Computed values

LAK gives a neutral Sn-on-Ge antisite in SnGe (F-43m) (32-atom cell, Sn-rich) (remark: doubtful: it includes the strain energy of another functional's geometry) a formation enthalpy of 0.27 eV.
DFT-r2SCAN predicts that Co1 Cu1 In8 Pd2 (P422) has a DOS within ~0.4 eV of EF of 0.493 states/eV per atom.
DFT-PBEsol predicts that Ga1 In1 N1 Sb1 (P3m1) has a volume per atom of 21.4 A^3/atom.
DFT-PBE gives S substituting for N (5-fold site) in Mg3VN3 (Cmcm) (1 in 12) (remark: doubtful: it includes the strain energy of another functional's geometry) a ΔE_sub of 0.99 eV.
PBE+D3(BJ) predicts that a two-dimensional (2D) nanosheet of Pb1 Se2 Zn1 (R3m) (2-layer-thick film) has an average distance from each atom to its closest neighbor of 2.592 Å, a thickness t measured between outermost atomic centres of 12.92 Å and a mean interlayer d-spacing of 7.942 Å.
DFT-HSE06 predicts that the (11-20) facet of As1 Br2 K1 Sn2 (P-6m2) (film thickness 8.3 Å) has a calculated Eg (direct) of 1.029 eV.
revPBE predicts that Co1 Fe4 (R-3m) has a DOS within ~0.4 eV of EF of 0.591 states/eV per atom, a near-EF spin polarization of -15.25 % and a maximum local spin moment of 2.609 Bohr magnetons.
rev-vdW-DF2 predicts that the (1 0 0) facet of niobium monoarsenide (I4_1md) (film thickness 8.6 Å) has an E_vac − EF of 4.81 eV.
DFT (LDA) predicts that a neutral As vacancy in wurtzite BAs (P63mc) (36-atom cell, B-rich) (remark: doubtful: it includes the strain energy of another functional's geometry) has a formation enthalpy of 5.80 eV.
DFT-r2SCAN predicts that a S dopant on a N site (site 3 of 5) in Al3 Ga3 N5 P1 (P3m1) (on 1 of 15 sublattice sites) has a DOS within ~0.4 eV of EF of 0.118 states/eV per atom.
MACE-MPA-0+D3(BJ) (machine-learned potential) gives the (0 1 0) facet of Al2 Ga1 N3 (Imm2) (film thickness 4.7 Å) a surface energy per unit area of 2.66 J/m².
SevenNet-0 (machine-learned potential) gives a Ge dopant on a Ga site in Al1 B1 Ga1 In1 Sb4 (Cm) (on 1 of 4 sublattice sites) a ΔE_sub of 0.44 eV.
vdW-DF-cx predicts that a Zr dopant on a Nb site in Nb1 Ru4 Ta1 Ti2 (R-3m) (on 1 of 4 sublattice sites) (remark: doubtful: it includes the strain energy of another functional's geometry) has a ΔE_sub of -0.91 eV.
SevenNet-l3i5 (machine-learned potential) gives Sc2TaNbO8 (P2) a volume per atom of 12.0 A^3/atom.
DFT-PBEsol gives a neutral vacancy on the Hf sublattice in cubic Laves phase HfFe2 (in the iron-rich limit, using a cell of 24 atoms) (remark: doubtful: it includes the strain energy of another functional's geometry) a formation enthalpy of 2.91 eV.
HSE06@PBE gives GeSi5N8 (I-4) a calculated largest energy gap near the Fermi level of 5.158 eV and a calculated energy of the lowest unoccupied state relative to the highest occupied state of 5.158 eV.